{"formula": "PdZn5", "sg": "P-62m, hexagonal", "xc": "HSE06", "density of states within about 0.2 eV of the Fermi energy [states/eV per atom]": 0.225}
{"formula": "AuCd5", "sg": "P-62m, hexagonal", "xc": "r2SCAN", "density of states within about 0.2 eV of the Fermi energy [states/eV per atom]": 0.199}
{"formula": "AsTe", "sg": "I4/mmm", "xc": "r2SCAN", "density of states within about 0.2 eV of the Fermi energy [states/eV per atom]": 0.345, "mean Fermi speed [10⁵ m/s]": 12.42}
{"formula": "Cu2ZnSnSeTe3", "sg": "Cm", "case": "+2% biaxial strain in the (001) plane", "xc": "PBEsol", "density of states within about 0.2 eV of the Fermi energy [states/eV per atom]": 0.095, "energy relative to the unstrained structure [meV atom⁻¹]": 4.020, "mean in-plane stress (negative in compression) [GPa]": 1.179}
{"formula": "Cd3Pd", "sg": "I4/mmm", "xc": "BEEF-vdW", "density of states within about 0.2 eV of the Fermi energy [states/eV per atom]": 0.310, "mean Fermi speed [10⁵ m/s]": 10.35, "intraband plasma frequency ω_p (isotropic average) [eV]": 7.231, "ħω_p,ab [eV]": 7.741, "c-axis Drude plasma frequency [eV]": 6.086, "(ρλ)_avg over directions [10⁻¹⁶ Ω m²]": 11.01}
{"formula": "Al5IrNi2Ru2", "sg": "P4mm, tetragonal", "xc": "LDA", "density of states within about 0.2 eV of the Fermi energy [states/eV per atom]": 0.419}
{"formula": "PPdY", "sg": "P6_3/mmc, hexagonal", "xc": "HISS", "remark": "doubtful: the k-mesh, or the interpolation on it, may be too coarse", "density of states within about 0.2 eV of the Fermi energy [states/eV per atom]": 0.239}
{"formula": "Hf3N4Sc", "sg": "Pm-3m, cubic", "xc": "LDA", "density of states within about 0.2 eV of the Fermi energy [states/eV per atom]": 0.274}
{"formula": "C15 Cr2Zr", "sg": "Fd-3m", "xc": "optPBE-vdW", "density of states within about 0.2 eV of the Fermi energy [states/eV per atom]": 0.713}
{"formula": "CCu3In", "sg": "Pm-3m, cubic", "case": "on the lattice of Ni3InC", "xc": "WC", "density of states within about 0.2 eV of the Fermi energy [states/eV per atom]": 0.276}
{"formula": "Si4W3", "sg": "I4/mmm, tetragonal", "case": "+1.12% shear strain between [110] and [001]", "xc": "PBEsol", "density of states within about 0.2 eV of the Fermi energy [states/eV per atom]": 0.166, "energy relative to the unstrained structure [meV atom⁻¹]": 1.191, "shear component of the stress tensor [GPa]": 2.496}
{"formula": "GeNi", "sg": "Pmmn, orthorhombic", "xc": "PBEsol", "density of states within about 0.2 eV of the Fermi energy [states/eV per atom]": 0.330, "mean Fermi speed [10⁵ m/s]": 4.887, "intraband plasma frequency ω_p (isotropic average) [eV]": 4.663, "(ρλ)_avg over directions [10⁻¹⁶ Ω m²]": 13.64}
{"formula": "Ge2LuPd2", "sg": "I4/mmm, tetragonal", "xc": "PBEsol+SOC", "density of states within about 0.2 eV of the Fermi energy [states/eV per atom]": 0.515}
{"formula": "Ru2Ta", "sg": "Cmmm, orthorhombic", "xc": "PBEsol", "density of states within about 0.2 eV of the Fermi energy [states/eV per atom]": 0.961, "modulus of rigidity (Hill average) [GPa]": 109.3, "Young's modulus (Voigt–Reuss–Hill average) [GPa]": 291.1, "Poisson's ratio (Hill)": 0.331, "v_L (polycrystal) [km/s]": 5.489, "S-wave velocity of the polycrystalline material [km/s]": 2.756}
{"formula": "SiTi5", "sg": "R32, rhombohedral", "xc": "HISS", "density of states within about 0.2 eV of the Fermi energy [states/eV per atom]": 0.423}
{"formula": "NbPtRh2", "sg": "P4/mmm, tetragonal", "xc": "LAK", "density of states within about 0.2 eV of the Fermi energy [states/eV per atom]": 0.687, "mean Fermi speed [10⁵ m/s]": 3.643}